Calculated properties

At the r2SCAN+rVV10 level, monoclinic MgTlLi<sub>2</sub>SbSe<sub>4</sub> (Cm, monoclinic) shows a calculated bandgap energy of 0.85 eV.